Crystal	System	Method	Mean Ta-O bond length [Å]	Mean Ta-N bond length [Å]	Shortest intermolecular O-H contact [Å]	Shortest intermolecular C-H contact [Å]	Shortest intermolecular H-H contact [Å]	Shortest intermolecular Ta-C contact [Å]
solid Ta(C2H6NO)(NMe2)4 (C2H6NO has SMILES CN(C)[O-])	molecular crystal, space group Pca21, 8 formula units per primitive cell	rev-vdW-DF2	2.023	2.097	2.25	2.67	2.17	4.29